Formula	Space group	System	Method	Remark	Result
gold sulfide (Au2S3)	Fdd2, #43	(010) face, film 3.5 angstroms in thickness	DFT-PBEsol	-	conduction band minimum below the vacuum level 3.83 eV
molybdenum sulfide (MoS2)	-	Sb_S center in a sheet, 4.17% Sb substitution	DFT-PBEsol	-	total magnetic moment per cell 0.999 μB; maximum local spin moment 0.109 μB
hafnium molybdenum nitride (HfMoN2)	P-6m2, #187	-	PET-OMat-S (machine-learned potential)	-	lowest optical phonon frequency at Γ (imaginary shown as negative) 125.6 1/cm
HfZrC2	R-3m	-	DFT-r2SCAN	-	average volume per atom 12.8 Å³/atom
Mg2Ag intermetallic	I4/mmm, #139	-	DFT-PBEsol	-	θD from elastic constants 304.1 K
molybdenum iron boride (MoFe2B4)	Immm, #71	(001) face, film 18.8 angstroms in thickness	DFT-r2SCAN	doubtful	electron work function 4.36 eV
Ga3Al2InN6	P31m	-	SevenNet-l3i5 (machine-learned potential)	-	G_Hill 89.30 GPa; Young's modulus (Voigt–Reuss–Hill average) 227.4 GPa; maximum zone-centre phonon frequency ω_max of the modelled cell 706.7 1/cm; alloy formation enthalpy from the P3m1 parent compounds GaAlN2 and GaInN2 -13.36 meV atom⁻¹; Poisson's ratio (Voigt–Reuss–Hill average) 0.274; empirically estimated Vickers hardness 13.48 GPa
W2Te3S	-	atomically thin sheet	RPBE	doubtful: it includes the strain energy of another functional's geometry	E_mix (reference: WTe2 and WS2 sheets of the same type) 12.56 meV atom⁻¹
C15 HfV2	Fd-3m	Ta substituting for Hf, 1 in 8	DFT-PBEsol	-	substitution energy E_sub -0.37 eV
AuCu3-type ScIn3	Pm-3m	-	DFT-PBE	doubtful	density of states within about 0.2 eV of the Fermi energy 0.514 states/eV per atom; avg. Fermi velocity vF 5.759 10⁵ m/s
ScInSi2O7	C2	neutral In interstitial, 33-atom cell	DFT-r2SCAN	-	total magnetic moment per cell 1 μB; maximum local spin moment 0.075 μB
gallium aluminum nitride (GaAlN2)	Pm, #6	Ga_Al^{×} center (site 2 of 4), 32 atoms per supercell	DFT-PBEsol	-	average nearest-neighbor outward relaxation at the defect site 0.045 Å; maximum host-atom displacement Δr_max 0.051 Å
lead chloride (PbCl2)	Fm-3m, #225	Cu_i^{×} center, 24 atoms per supercell	DFT-PBEsol	-	total magnetic moment per cell 1 μB; maximum local spin moment 0.119 μB
(100)-oriented Ti4CN surface	I-4m2, #119	film 6.2 angstroms in thickness	DFT-r2SCAN	-	electron work function 3.50 eV
BiSbTe3	R3m, #160	atomically thin sheet, 2 layers thick	DFT-HSE06	doubtful	ionization potential 5.12 eV
CdHfCl6	R3	sheet, 2 layers	PBE+D3(BJ)	doubtful: the reference from which the result counts may be unsound	ionization potential 7.97 eV
magnesium gallium aluminum oxide (Mg2GaAl3O8)	P1, #1	Ga_Al^{×} center (site 2 of 3), 28 atoms per supercell	DFT (LDA)	-	theoretical width of the largest electronic gap close to EF 3.205 eV; theoretical energy of the lowest unoccupied state relative to the highest occupied state 3.205 eV
WMo2 intermetallic	-	(001) surface slab, ~13 Å thick ({110} of the parent cubic lattice), outermost Mo replaced by Ru	DFT-PBEsol	-	electron work function 4.73 eV
cadmium manganese telluride (CdMnTe2)	R3m, #160	-	vdW-DF2	not the ground state	magnetic moment per atom 1.25 μB/atom
SnSiO4	Cmmm	(010) surface, 12.7 Å film	DFT-r2SCAN	-	ionization potential 7.56 eV
iron scandium indium sulfide (Fe2ScIn3S8)	R-3m, #166	-	DFT-PBE	-	magnetic moment per atom 0.57 μB/atom
HfZrVTiO8	Cmm2, #35	-	PBEsol+U	-	maximum local spin moment 1.024 μB
indium phosphide (InP)	-	(110) surface slab, about 12 Å thick, with nitrogen in place of the outermost phosphorus	DFT (LDA)	-	nearest-neighbor distance averaged over all atoms 2.327 Å; out-of-plane distance between the outermost atoms 9.282 Å; substituent–host NN distance in the slab 2.118 Å
B2 CoAl	Pm-3m	(110) surface, 8.0 Å film	DFT-PBE	-	electron work function 4.86 eV